Computed values

ordered Mg<sub>0.25</sub>Zn<sub>0.75</sub>Se (space group P-43m), Au-on-Mg substitution, alloy with an ordered atomic arrangement
functional: HSE06
300 K emission peak width (FWHM) for capture of a CBM electron by the 0 charge state: 0.29 eV

Al<sub>5</sub>Y<sub>3</sub>O<sub>12</sub> garnet, Cd-on-Y substitution
functional: DD-RSH-CAM
remark: this method missed its lab check on levels
300 K emission peak width (FWHM) for capture of a CBM electron by the 0 charge state: 0.80 eV

GaSb, Ir-on-Ga substitution
functional: HSE06
remark: an unsure finite-size correction
photoluminescence linewidth at 300 K for recombination of a valence-band hole with the defect in charge state -1: 0.20 eV

hafnon (HfSiO<sub>4</sub>), Mn interstitial defect
functional: DD-RSH-CAM
remark: a lower state may be missing; this method missed its lab check on levels
photoluminescence linewidth at 300 K for recombination of a valence-band hole with the defect in charge state +1: 0.69 eV

Ga3AlP4 (space group P-43m), Co on Al's site, an ordered alloy
functional: DD-RSH-CAM
remark: this method missed its lab check on levels
300 K emission peak width (FWHM) for capture of a CBM electron by the 0 charge state: 0.21 eV

GaAl3P4 (space group P-43m), Ta on Al's site, an ordered alloy
functional: DD-RSH-CAM
photoluminescence linewidth at 300 K for recombination of a valence-band hole with the defect in charge state 0: 0.23 eV

ordered Mg<sub>0.75</sub>Cd<sub>0.25</sub>Te (space group P-43m), Sn-on-Mg substitution, alloy with an ordered atomic arrangement
functional: HSE06
300 K emission peak width (FWHM) for capture of a CBM electron by the +1 charge state: 0.33 eV

GaAlSb2 (space group P-4m2), interstitial Ta, an ordered alloy
functional: HSE06
remark: a lower state may be missing; this method missed its lab check on levels
300 K emission peak width (FWHM) for capture of a CBM electron by the +2 charge state: 0.18 eV

ordered In<sub>0.125</sub>Al<sub>0.875</sub>N (space group Cm), Ba-on-Al substitution, alloy with ordered site occupancy, 2a crystallographic site with 4 adjacent nitrogen atoms, 1.91 Å away on average
functional: DD-RSH-CAM
remark: this method missed its lab check on levels
300 K emission peak width (FWHM) for capture of a CBM electron by the 0 charge state: 0.57 eV

ordered AlSb<sub>0.5</sub>As<sub>0.5</sub> (space group P-4m2), Cu-on-Al substitution, alloy with an ordered atomic arrangement
functional: DD-RSH-CAM
remark: this method missed its lab check on levels
300 K emission peak width (FWHM) for capture of a CBM electron by the -1 charge state: 0.23 eV

ordered Mg<sub>0.5</sub>Zn<sub>0.5</sub>Se (space group P-4m2), Zr-on-Mg substitution, alloy with an ordered atomic arrangement
functional: DD-RSH-CAM
photoluminescence linewidth at 300 K for recombination of a valence-band hole with the defect in charge state +1: 0.36 eV

Zn2SnO4 (space group P4122), W on Sn's site
functional: DD-RSH-CAM
photoluminescence linewidth at 300 K for recombination of a valence-band hole with the defect in charge state +1: 0.73 eV

Al<sub>2</sub>MgO<sub>4</sub> spinel (space group Fd-3m), Ag interstitial defect
functional: HSE06
remark: a lower state may be missing; this method missed its lab check on levels
300 K emission peak width (FWHM) for capture of a CBM electron by the +2 charge state: 0.78 eV

rhombohedral LaAlO3 (space group R-3c), Ag on Al's site
functional: HSE06
photoluminescence linewidth at 300 K for recombination of a valence-band hole with the defect in charge state -2: 0.78 eV

alpha-BeO, Cd-on-Be substitution
functional: HSE06
remark: a charge may not be stable
photoluminescence linewidth at 300 K for recombination of a valence-band hole with the defect in charge state -1: 0.84 eV

Dy<sub>2</sub>O<sub>3</sub> (space group Ia-3), Ru interstitial defect
functional: DD-RSH-CAM
remark: a lower state may be missing; this method missed its lab check on levels
300 K emission peak width (FWHM) for capture of a CBM electron by the +3 charge state: 0.63 eV

Si<sub>2</sub>CN<sub>4</sub> (space group Aea2), Fe interstitial defect
functional: DD-RSH-CAM
remark: a lower state may be missing; this method missed its lab check on levels
photoluminescence linewidth at 300 K for recombination of a valence-band hole with the defect in charge state +1: 1.11 eV

ordered In<sub>0.5</sub>Al<sub>0.5</sub>P (space group P-4m2), Li-on-In substitution
functional: HSE06
remark: may be too deep
300 K emission peak width (FWHM) for capture of a CBM electron by the -1 charge state: 0.27 eV

ordered In<sub>0.25</sub>Al<sub>0.75</sub>As (space group P-43m), Ta-on-Al substitution, alloy with an ordered atomic arrangement
functional: HSE06
300 K emission peak width (FWHM) for capture of a CBM electron by the +1 charge state: 0.20 eV

ordered Mg<sub>0.5</sub>Zn<sub>0.5</sub>O (space group Pmc2<sub>1</sub>), Sn-on-Mg substitution, alloy with an ordered atomic arrangement
functional: HSE06
remark: a charge may not be stable
photoluminescence linewidth at 300 K for recombination of a valence-band hole with the defect in charge state +1: 0.63 eV

luzonite Ga3AlAs4 (space group P-43m), Sr on Ga's site, an ordered alloy
functional: DD-RSH-CAM
remark: a lower state may be missing; this method missed its lab check on levels
300 K emission peak width (FWHM) for capture of a CBM electron by the 0 charge state: 0.18 eV

As2Se3 (space group C2/m), vanadium (V, which isn't a vacancy) on As's site, on the 4i site with 6 Se neighbours at a mean 2.68 Å
functional: DD-RSH-CAM
remark: this method missed its lab check on levels
photoluminescence linewidth at 300 K for recombination of a valence-band hole with the defect in charge state -1: 0.25 eV

1T-HfS<sub>2</sub>, Bi-on-Hf substitution
functional: HSE06
remark: may be too shallow; a less sure level; this method missed its lab check on levels
300 K emission peak width (FWHM) for capture of a CBM electron by the 0 charge state: 0.31 eV

zinc-blende BP (space group F-43m), Au interstitial defect
functional: DD-RSH-CAM
remark: a lower state may be missing; a charge may not be stable; this method missed its lab check on levels
photoluminescence linewidth at 300 K for recombination of a valence-band hole with the defect in charge state 0: 0.33 eV